Relaxed structures from a DFT study of a Si vacancy near the interface of Al2O3 on Si(001)

They can include metastable forms and reference structures, such as a clean host or a free molecule. Learned potentials proposed many of the starting structures, and made any amorphous part.

A periodic cell (Al54H4O93Si103, charge -3, net moment 1 μB), relaxed in r2SCAN:
254
Lattice="10.8885 0 0 0 10.8885 0 0.0498 0.3116 31.9149" pbc="T T T"
O 1.493 4.208 0.015
O 4.075 7.057 0.111
Si 6.04 10.411 0.527
Si 8.404 2.548 0.587
Si 0.279 5.253 0.554
Si 5.143 5.885 0.56
Si 10.737 0.407 0.717
Si 2.598 3.155 0.718
Si 3.075 8.203 0.749
Si 7.769 8.743 0.665
Si 6.942 1.297 1.901
Si 9.622 4.116 1.924
Si 1.428 6.892 1.865
Si 6.848 6.938 1.857
Si 9.539 9.659 1.913
Si 1.468 1.521 1.993
Si 4.151 4.3 2.007
Si 4.333 9.659 2.012
Si 5.57 2.807 3.182
Si 8.252 5.557 3.192
Si 0.076 8.271 3.206
Si 2.878 0.129 3.28
Si 8.315 0.117 3.431
Si 0.063 2.811 3.401
Si 2.744 5.564 3.392
Si 5.576 8.246 3.381
Si 4.196 1.541 4.632
Si 6.92 4.178 4.585
Si 9.607 6.907 4.607
Si 1.428 9.646 4.588
Si 4.148 6.927 4.689
Si 6.925 9.614 4.72
Si 9.727 1.426 4.837
Si 1.473 4.107 4.791
Si 5.511 0.13 5.986
Si 8.271 2.847 6.026
Si 0.075 5.548 6.021
Si 5.528 5.539 5.969
Si 2.79 8.325 5.981
Si 8.277 8.26 6.033
Si 0.331 0.12 6.198
Si 2.788 2.632 6.191
Si 4.136 4.209 7.307
Si 6.834 6.946 7.348
Si 9.634 9.674 7.326
Si 3.922 9.891 7.322
Si 6.847 1.52 7.368
Si 9.675 4.14 7.418
Si 1.408 6.981 7.357
Si 2.144 0.768 8.072
Si 5.386 8.414 8.637
Si 8.251 0.159 8.691
Si 0.238 2.667 8.741
Si 5.458 2.896 8.712
Si 2.774 5.585 8.68
Si 8.235 5.573 8.713
Si 0.051 8.352 8.728
Si 3.886 1.531 9.821
Si 1.379 9.915 9.89
Si 4.09 7.01 10.035
Si 9.538 7.019 10.045
Si 6.807 9.719 10.009
Si 9.555 1.554 10.107
Si 1.365 4.258 10.052
Si 6.821 4.264 10.059
Si 5.376 0.256 11.228
Si 2.685 8.441 11.289
Si 2.737 2.885 11.365
Si 8.131 2.896 11.436
Si 5.498 5.671 11.412
Si 10.897 5.665 11.367
Si 8.161 8.368 11.413
Si 10.888 0.157 11.455
Si 4.14 9.736 12.608
Si 4.135 4.223 12.674
Si 9.507 4.327 12.7
Si 1.352 7.037 12.717
Si 6.733 1.515 12.77
Si 1.377 1.555 12.787
Si 6.874 7.003 12.838
Si 9.484 9.718 12.836
Si 2.781 5.59 13.943
Si 2.828 0.137 14.023
Si 10.82 2.978 14.027
Si 5.486 8.468 14.047
Si 5.415 2.899 14.148
Si 10.845 8.321 14.148
Si 8.083 0.197 14.226
Si 8.242 5.61 14.213
Si 4.114 7.019 15.223
Si 1.417 4.243 15.323
Si 1.419 9.708 15.352
Si 4.066 1.503 15.534
Si 9.454 1.703 15.484
Si 6.795 4.229 15.524
Si 9.569 6.98 15.676
Si 6.725 9.716 15.68
Si 0.438 0.655 16.364
Si 2.121 2.327 16.502
Si 5.652 5.952 16.607
Si 2.643 8.166 16.592
Si 0.498 5.846 16.723
Si 5.57 0.458 17.042
Si 7.929 2.76 17.008
Si 7.928 8.131 17.001
O 1.557 7.045 17.199
O 6.804 6.938 17.323
O 6.942 1.411 17.509
H 4.842 5.426 17.73
H 0.138 0.372 17.811
O 3.561 8.746 17.79
O 2.164 2.397 18.193
O 0.41 5.072 18.188
O 8.459 8.778 18.397
O 8.263 3.351 18.467
O 5.196 0.384 18.723
Al 1.59 0.876 19.198
Al 1.061 3.643 19.184
O 1.476 10.048 19.294
Al 6.999 0.907 19.363
Al 3.7 8.296 19.437
O 8.764 0.623 19.595
O 2.501 4.693 19.565
O 5.399 7.635 19.617
O 0.339 2.077 19.679
Al 1.148 6.068 19.69
O 5.434 4.698 19.82
O 7.916 5.626 19.849
Al 8.626 9.658 19.919
Al 6.254 6.177 19.989
O 2.232 7.491 20.014
Al 7.606 3.786 20.108
O 10.676 7.225 20.077
O 6.568 2.297 20.316
Al 0.84 8.793 20.342
Al 4.422 0.231 20.377
O 6.896 10.199 20.358
O 2.875 1.074 20.459
Al 3.902 4.434 20.54
Al 9.823 1.617 20.603
O 0.288 4.695 20.558
Al 9.11 6.648 20.679
O 4.259 9.427 20.695
O 10.146 9.633 20.811
Al 5.997 8.741 20.959
O 8.064 8.115 21.082
O 9.059 3.15 21.15
O 4.122 3.048 21.616
O 6.112 6.599 21.772
O 5.189 0.744 21.92
O 10.587 0.943 22.04
Al 2.806 1.897 22.022
Al 5.839 2.504 22.047
O 3.405 5.498 21.986
O 6.919 4.055 22.056
Al 10.423 4.446 22.108
O 1.363 9.216 22.113
O 9.078 5.708 22.219
O 1.518 3.105 22.369
Al 10.633 10.045 22.508
Al 4.654 6.463 22.729
O 6.193 9.135 22.735
O 7.357 1.666 22.897
Al 8.317 3.119 22.95
Al 2.171 4.639 22.949
Al 8.202 8.441 22.877
Al 6.651 10.931 22.877
O 0.715 5.598 23.048
Al 7.217 5.579 23.077
O 9.988 8.301 23.184
O 2.174 0.89 23.316
O 3.975 7.955 23.259
O 8.334 10.212 23.254
O 10.063 3.185 23.429
Al 2.42 8.762 23.397
Al 0.431 1.834 23.481
Al 10.898 6.98 23.939
O 5.292 2.732 23.969
O 5.478 5.577 23.983
O 7.645 7.151 23.955
O 10.748 10.812 24.241
O 7.948 4.349 24.3
Al 4.978 9.173 24.27
O 2.991 4.122 24.406
O 5.724 10.827 24.49
O 1.462 7.831 24.567
Al 4.746 4.208 24.698
O 3.192 9.75 24.719
Al 9.129 10.484 24.832
Al 2.131 0.446 25.073
Al 5.074 1.423 25.087
O 1.041 2.067 25.276
O 10.25 6.143 25.354
Al 8.872 5.044 25.59
Al 7.399 7.671 25.646
O 5.708 8.289 25.65
O 3.441 1.57 25.697
O 8.547 9.045 25.7
Al 2.317 3.166 25.848
O 8.551 0.613 26.178
Al 2.003 8.435 26.187
O 7.724 6.086 26.443
O 1.434 10.218 26.437
O 4.488 4.336 26.481
O 1.854 4.92 26.512
O 5.877 2.012 26.567
O 9.872 4.201 26.812
O 3.472 7.431 26.767
Al 0.288 5.726 26.909
Al 3.383 5.692 27.07
Al 7.359 1.371 27.186
O 0.8 7.508 27.165
Al 5.192 8.102 27.427
Al 8.228 9.745 27.364
O 2.736 2.896 27.747
Al 4.728 2.86 27.687
O 7.26 8.271 27.679
Al 0.424 10.837 27.773
O 9.936 9.707 27.948
Al 9.688 2.961 28.013
O 7.971 2.639 28.196
Al 7.627 6.569 28.176
O 7.058 10.879 28.214
O 10.622 1.495 28.347
O 5.661 6.53 28.268
O 4.705 9.421 28.391
O 9.451 6.863 28.528
Al 10.646 8.117 28.469
O 0.537 5.21 28.672
O 4.439 1.344 28.777
Al 1.916 4.18 28.946
O 3.324 5.269 28.854
O 1.825 10.918 28.939
Al 2.709 1.53 28.959
O 5.614 3.77 28.957
Al 5.47 10.746 29.152
O 7.978 5.207 29.298
Al 5.011 5.393 29.436
Al 7.292 3.625 29.567
Al 9.836 5.392 29.642
O 9.936 3.502 29.688
O 0.587 8.582 29.847
O 1.65 2.662 29.907
Al 10.853 2.051 30.231
Al 1.43 9.917 30.399
O 5.75 10.923 30.856
O 0.433 0.402 31.044
O 5.557 5.527 31.041
O 7.584 3.145 31.174
O 10.344 5.983 31.179
H 8.234 8.695 31.183
H 3.448 2.845 31.532
O 2.648 9.534 31.498
O 9.823 1.954 31.88

A periodic cell (Al54H4O93Si103, charge -3, net moment 1 μB), relaxed in r2SCAN:
254
Lattice="10.8885 0 0 0 10.8885 0 0.0498 0.3116 31.9149" pbc="T T T"
O 1.471 4.236 0.011
O 4.062 7.076 0.103
Si 0.259 5.288 0.542
Si 6.023 10.419 0.518
Si 8.384 2.567 0.578
Si 5.132 5.907 0.557
Si 10.721 0.418 0.712
Si 2.578 3.184 0.711
Si 3.072 8.238 0.729
Si 7.758 8.756 0.661
Si 1.405 6.956 1.825
Si 6.889 1.321 1.872
Si 9.593 4.152 1.899
Si 6.832 6.961 1.865
Si 9.523 9.682 1.908
Si 1.455 1.535 1.976
Si 4.124 4.328 2.001
Si 4.337 9.661 2.027
Si 5.532 2.826 3.184
Si 8.236 5.584 3.198
Si 0.063 8.304 3.21
Si 2.864 0.139 3.266
Si 2.73 5.651 3.338
Si 8.237 0.123 3.384
Si 0.035 2.841 3.357
Si 5.585 8.262 3.415
Si 4.181 1.52 4.637
Si 6.882 4.204 4.574
Si 9.588 6.95 4.612
Si 1.443 9.661 4.601
Si 9.6 1.479 4.73
Si 1.409 4.238 4.682
Si 4.128 6.956 4.703
Si 6.938 9.629 4.767
Si 0.103 0.11 6.035
Si 5.511 0.131 6.031
Si 2.778 2.842 6.01
Si 8.218 2.877 6.018
Si 0.06 5.613 6.022
Si 5.519 5.554 5.979
Si 2.778 8.321 6.033
Si 8.334 8.3 6.106
Si 4.162 4.198 7.342
Si 1.488 1.431 7.416
Si 6.883 1.493 7.393
Si 9.586 4.236 7.38
Si 6.88 6.922 7.365
Si 1.387 6.997 7.415
Si 4.084 9.727 7.404
Si 9.77 9.606 7.503
Si 8.296 0.119 8.725
Si 0.053 2.816 8.708
Si 5.478 2.844 8.733
Si 2.791 5.574 8.671
Si 5.477 8.307 8.684
Si 8.254 5.613 8.756
Si 2.578 10.796 8.884
Si 0.43 8.495 9.005
Si 4.045 1.432 9.964
Si 1.404 4.223 10.037
Si 9.667 7.061 9.998
Si 6.869 9.66 10.047
Si 6.848 4.237 10.057
Si 4.063 6.995 10.062
Si 9.636 1.445 10.156
Si 2.471 8.435 11.135
Si 5.467 0.162 11.34
Si 2.731 2.804 11.37
Si 8.17 2.837 11.431
Si 0.018 5.615 11.359
Si 5.501 5.638 11.412
Si 8.249 8.325 11.427
Si 0.174 10.862 11.397
Si 4.031 9.646 12.537
Si 4.127 4.184 12.658
Si 9.511 4.293 12.701
Si 1.365 6.994 12.702
Si 1.327 1.496 12.778
Si 6.791 1.468 12.814
Si 6.878 6.993 12.82
Si 9.534 9.745 12.821
Si 2.782 5.554 13.949
Si 5.44 8.444 14.02
Si 2.821 10.99 14.011
Si 5.419 2.869 14.135
Si 10.819 2.952 14.054
Si 10.842 8.287 14.133
Si 8.237 5.588 14.213
Si 8.107 11.025 14.269
Si 4.12 6.976 15.23
Si 1.422 4.223 15.336
Si 1.419 9.666 15.345
Si 4.082 1.459 15.525
Si 9.471 1.652 15.515
Si 6.798 4.193 15.522
Si 9.569 6.955 15.678
Si 6.703 9.669 15.683
Si 0.466 0.619 16.384
Si 2.15 2.304 16.526
Si 5.652 5.905 16.624
Si 2.645 8.133 16.606
Si 0.499 5.817 16.742
Si 7.929 2.721 17.025
Si 7.918 8.097 17.018
Si 5.561 0.409 17.066
O 1.551 7.021 17.222
O 6.804 6.891 17.344
O 6.935 1.374 17.521
H 4.838 5.378 17.742
H 0.198 0.372 17.843
O 3.561 8.718 17.802
O 2.171 2.368 18.215
O 0.409 5.038 18.206
O 8.445 8.753 18.414
O 8.242 3.331 18.481
O 5.179 0.375 18.749
Al 1.584 0.855 19.224
Al 1.07 3.624 19.207
O 1.495 10.025 19.313
Al 6.989 0.894 19.378
Al 3.693 8.287 19.453
O 8.757 0.611 19.607
O 2.511 4.677 19.569
O 5.395 7.628 19.623
O 0.335 2.063 19.691
Al 1.15 6.052 19.698
O 5.445 4.685 19.834
O 7.916 5.616 19.858
Al 8.62 9.645 19.928
Al 6.256 6.174 19.986
O 2.232 7.472 20.032
Al 7.588 3.779 20.12
O 10.675 7.207 20.084
O 6.561 2.283 20.334
Al 4.412 0.217 20.4
Al 0.839 8.774 20.355
O 6.89 10.187 20.371
O 2.866 1.06 20.482
Al 3.908 4.424 20.55
Al 9.814 1.612 20.612
O 0.304 4.68 20.578
Al 9.107 6.641 20.688
O 4.253 9.411 20.716
O 10.146 9.621 20.813
Al 5.993 8.726 20.972
O 8.062 8.106 21.094
O 9.052 3.146 21.159
O 4.119 3.039 21.626
O 6.107 6.596 21.775
O 5.182 0.734 21.94
O 10.582 0.935 22.045
Al 2.805 1.889 22.041
O 3.404 5.489 21.991
Al 5.834 2.495 22.062
O 6.913 4.048 22.067
Al 10.418 4.438 22.12
O 1.358 9.207 22.122
O 9.076 5.701 22.227
O 1.516 3.093 22.385
Al 10.628 10.038 22.513
Al 4.649 6.458 22.734
O 6.19 9.127 22.748
O 7.352 1.66 22.912
Al 8.199 8.436 22.886
Al 6.647 10.923 22.889
Al 8.312 3.113 22.96
Al 2.167 4.633 22.954
O 0.711 5.592 23.061
Al 7.213 5.573 23.084
O 9.985 8.297 23.19
O 2.17 0.879 23.329
O 3.97 7.948 23.268
O 8.33 10.206 23.259
O 10.058 3.177 23.438
Al 2.416 8.758 23.407
Al 0.424 1.823 23.491
Al 10.895 6.978 23.944
O 5.285 2.728 23.977
O 5.475 5.572 23.987
O 7.643 7.144 23.961
O 10.74 10.812 24.247
O 7.944 4.346 24.308
Al 4.974 9.168 24.277
O 2.987 4.118 24.412
O 5.72 10.822 24.502
O 1.456 7.829 24.575
Al 4.741 4.205 24.703
O 3.188 9.742 24.733
Al 9.122 10.482 24.837
Al 2.129 0.444 25.086
Al 5.068 1.419 25.096
O 1.035 2.063 25.285
O 10.242 6.149 25.36
Al 8.865 5.048 25.595
Al 7.394 7.67 25.65
O 3.436 1.569 25.708
O 5.704 8.282 25.653
O 8.543 9.044 25.706
Al 2.308 3.168 25.853
O 8.545 0.611 26.183
Al 2 8.438 26.192
O 7.716 6.088 26.449
O 1.425 10.219 26.441
O 4.482 4.339 26.485
O 1.846 4.924 26.513
O 5.87 2.014 26.571
O 9.868 4.208 26.814
O 3.466 7.432 26.769
Al 0.282 5.733 26.911
Al 3.376 5.695 27.072
Al 7.353 1.372 27.188
O 0.797 7.514 27.172
Al 5.183 8.103 27.426
Al 8.221 9.748 27.37
Al 4.72 2.864 27.688
O 7.251 8.277 27.685
O 2.725 2.904 27.751
Al 0.413 10.845 27.773
Al 9.68 2.968 28.012
O 9.929 9.712 27.957
O 7.963 2.647 28.189
Al 7.618 6.577 28.179
O 7.05 10.883 28.218
O 10.611 1.502 28.348
O 5.653 6.536 28.271
O 4.69 9.429 28.377
O 9.444 6.872 28.526
Al 10.644 8.123 28.479
O 0.528 5.217 28.674
O 4.428 1.352 28.778
Al 1.907 4.188 28.949
O 3.315 5.276 28.857
O 1.814 10.93 28.936
Al 2.698 1.539 28.962
O 5.603 3.778 28.958
Al 5.455 10.749 29.145
O 7.969 5.214 29.296
Al 5.002 5.401 29.439
Al 7.282 3.632 29.556
Al 9.825 5.4 29.635
O 9.924 3.511 29.687
O 1.638 2.671 29.911
O 0.591 8.589 29.855
Al 10.84 2.059 30.229
Al 1.425 9.933 30.399
O 5.723 10.915 30.849
O 0.412 0.411 31.038
O 5.552 5.545 31.042
O 7.566 3.145 31.161
O 10.327 6.011 31.165
H 8.217 8.701 31.179
H 3.437 2.883 31.527
O 2.672 9.582 31.478
O 9.806 1.969 31.881

A periodic cell (Al54H4O93Si103, charge -3, net moment 1 μB), relaxed in r2SCAN:
254
Lattice="10.8885 0 0 0 10.8885 0 0.0498 0.3116 31.9149" pbc="T T T"
O 1.478 4.293 0.026
O 4.068 7.122 0.113
Si 6.037 10.467 0.532
Si 8.391 2.605 0.585
Si 0.262 5.341 0.554
Si 5.135 5.95 0.568
Si 10.733 0.466 0.73
Si 2.589 3.252 0.734
Si 3.079 8.285 0.738
Si 7.773 8.807 0.692
Si 1.411 7.014 1.848
Si 6.902 1.37 1.894
Si 9.592 4.198 1.899
Si 6.831 7.007 1.876
Si 9.537 9.739 1.94
Si 1.468 1.595 1.989
Si 4.127 4.397 2.039
Si 4.336 9.72 2.029
Si 5.533 2.874 3.2
Si 8.235 5.626 3.2
Si 0.088 8.373 3.248
Si 2.876 0.202 3.284
Si 8.266 0.188 3.416
Si 0.039 2.901 3.363
Si 2.741 5.739 3.379
Si 5.571 8.313 3.415
Si 6.88 4.253 4.581
Si 9.592 6.999 4.603
Si 4.18 1.578 4.668
Si 1.415 4.299 4.684
Si 1.471 9.74 4.651
Si 6.918 9.685 4.748
Si 9.647 1.538 4.773
Si 4.127 7.059 4.769
Si 5.52 0.174 6.046
Si 2.767 2.913 6.026
Si 8.214 2.922 6.02
Si 5.508 5.598 5.989
Si 0.057 5.67 6.024
Si 0.202 0.227 6.115
Si 8.29 8.328 6.063
Si 2.836 8.491 6.142
Si 6.847 1.569 7.394
Si 4.177 4.228 7.36
Si 9.569 4.289 7.367
Si 1.437 7.043 7.393
Si 6.872 6.95 7.367
Si 9.674 9.713 7.388
Si 1.626 1.52 7.573
Si 4.137 9.924 7.592
Si 8.234 0.154 8.705
Si 0.045 2.881 8.674
Si 2.787 5.596 8.691
Si 5.499 8.338 8.692
Si 5.278 2.686 8.77
Si 8.186 5.58 8.75
Si 0.151 8.43 8.8
Si 3.444 0.871 9.375
Si 6.759 4.132 9.998
Si 1.397 4.225 10.04
Si 9.593 7.009 10.037
Si 1.591 9.879 10.044
Si 9.588 1.507 10.088
Si 4.137 6.956 10.07
Si 6.864 9.672 10.071
Si 5.329 0.209 11.132
Si 2.723 2.624 11.145
Si 8.125 2.821 11.407
Si 5.506 5.546 11.402
Si 0.028 5.607 11.36
Si 2.736 8.316 11.403
Si 8.208 8.298 11.433
Si 0.041 10.986 11.456
Si 4.093 4.028 12.54
Si 4.21 9.681 12.62
Si 6.73 1.39 12.714
Si 9.508 4.257 12.673
Si 1.388 1.515 12.763
Si 1.379 6.916 12.756
Si 6.879 6.919 12.818
Si 9.511 9.66 12.84
Si 2.811 5.424 13.908
Si 10.818 2.909 14.029
Si 2.842 10.96 14.007
Si 5.418 2.805 14.079
Si 5.499 8.383 14.071
Si 8.249 5.537 14.202
Si 10.866 8.247 14.157
Si 8.09 11.011 14.226
Si 4.123 6.893 15.198
Si 1.423 4.167 15.324
Si 1.438 9.641 15.347
Si 4.085 1.438 15.519
Si 9.467 1.617 15.495
Si 6.787 4.143 15.482
Si 9.571 6.907 15.675
Si 6.742 9.634 15.696
Si 0.459 0.586 16.38
Si 2.15 2.264 16.525
Si 5.66 5.854 16.608
Si 2.659 8.076 16.574
Si 0.503 5.773 16.728
Si 7.924 2.697 17.002
Si 7.933 8.054 17.023
Si 5.565 0.387 17.059
O 1.557 6.978 17.197
O 6.809 6.849 17.325
O 6.938 1.348 17.511
H 4.86 5.319 17.732
H 0.184 0.333 17.836
O 3.583 8.66 17.765
O 2.182 2.342 18.212
O 0.417 5.006 18.196
O 8.464 8.702 18.421
O 8.232 3.32 18.454
O 5.177 0.35 18.735
Al 1.596 0.836 19.224
Al 1.084 3.603 19.202
O 1.526 10.003 19.299
Al 6.997 0.877 19.371
Al 3.704 8.272 19.43
O 8.764 0.595 19.598
O 2.525 4.66 19.556
O 5.41 7.62 19.604
O 0.342 2.044 19.68
Al 1.162 6.034 19.687
O 5.459 4.674 19.83
O 7.926 5.608 19.847
Al 8.631 9.626 19.921
Al 6.266 6.166 19.972
O 2.245 7.455 20.014
Al 7.591 3.768 20.102
O 10.689 7.19 20.076
O 6.567 2.269 20.323
Al 0.857 8.759 20.346
Al 4.419 0.2 20.395
O 6.896 10.167 20.351
O 2.874 1.047 20.484
Al 3.919 4.415 20.544
Al 9.819 1.6 20.603
O 0.323 4.663 20.573
Al 9.116 6.634 20.678
O 4.26 9.394 20.702
O 10.165 9.611 20.797
Al 6 8.71 20.968
O 9.055 3.135 21.141
O 8.078 8.1 21.093
O 4.13 3.03 21.62
O 6.112 6.601 21.762
O 5.192 0.724 21.93
O 10.595 0.927 22.033
Al 2.818 1.88 22.041
O 3.413 5.482 21.982
Al 5.843 2.488 22.055
O 6.921 4.043 22.059
Al 10.43 4.435 22.114
O 1.372 9.199 22.114
O 9.085 5.693 22.217
O 1.531 3.085 22.384
Al 10.641 10.032 22.502
Al 4.656 6.456 22.726
O 6.197 9.125 22.743
O 7.359 1.656 22.904
Al 8.32 3.111 22.948
Al 8.211 8.433 22.883
Al 6.653 10.919 22.889
Al 2.177 4.628 22.95
O 0.721 5.589 23.056
Al 7.222 5.57 23.078
O 9.998 8.297 23.183
O 2.182 0.869 23.328
O 3.978 7.946 23.265
O 8.338 10.204 23.251
O 10.066 3.168 23.422
Al 2.427 8.76 23.405
Al 0.432 1.813 23.486
Al 10.909 6.979 23.941
O 5.295 2.727 23.974
O 5.486 5.569 23.975
O 7.653 7.142 23.956
O 10.745 10.818 24.237
O 7.959 4.346 24.301
Al 4.983 9.166 24.276
O 2.998 4.121 24.41
O 5.727 10.823 24.5
O 1.466 7.833 24.573
Al 4.752 4.206 24.701
O 3.199 9.741 24.735
Al 9.129 10.488 24.83
Al 2.144 0.45 25.089
Al 5.081 1.422 25.1
O 1.048 2.067 25.28
O 10.251 6.156 25.356
Al 8.875 5.054 25.592
Al 7.404 7.675 25.646
O 3.448 1.575 25.709
O 5.714 8.284 25.65
O 8.551 9.05 25.697
Al 2.317 3.176 25.854
O 8.547 0.617 26.175
Al 2.012 8.449 26.19
O 7.726 6.093 26.447
O 1.436 10.231 26.442
O 4.493 4.349 26.482
O 1.857 4.937 26.508
O 5.881 2.026 26.573
O 9.881 4.218 26.811
O 3.477 7.444 26.771
Al 0.293 5.746 26.911
Al 3.387 5.706 27.07
Al 7.366 1.386 27.19
O 0.806 7.527 27.17
Al 5.196 8.117 27.429
Al 8.23 9.761 27.362
Al 4.732 2.879 27.693
O 7.262 8.289 27.677
O 2.734 2.918 27.752
Al 0.423 10.863 27.774
O 9.938 9.728 27.944
Al 9.692 2.987 28.018
O 7.974 2.663 28.189
Al 7.629 6.59 28.177
O 7.064 10.896 28.219
O 5.665 6.55 28.274
O 10.621 1.52 28.352
O 4.709 9.445 28.38
O 9.455 6.888 28.521
Al 10.652 8.142 28.473
O 0.54 5.233 28.674
O 4.44 1.368 28.782
O 3.327 5.291 28.855
O 1.819 10.952 28.94
Al 2.709 1.558 28.97
O 5.613 3.797 28.962
Al 1.918 4.206 28.954
Al 5.47 10.766 29.154
O 7.98 5.233 29.3
Al 5.011 5.42 29.447
Al 7.294 3.65 29.558
Al 9.837 5.423 29.64
O 9.935 3.534 29.691
O 1.652 2.693 29.921
O 0.59 8.621 29.85
Al 10.851 2.085 30.24
Al 1.423 9.962 30.405
O 5.746 10.945 30.856
O 0.42 0.443 31.054
O 5.544 5.576 31.053
O 7.574 3.167 31.164
O 10.339 6.051 31.164
H 8.241 8.749 31.213
H 3.457 2.973 31.543
O 2.675 9.615 31.477
O 9.817 2.007 31.889
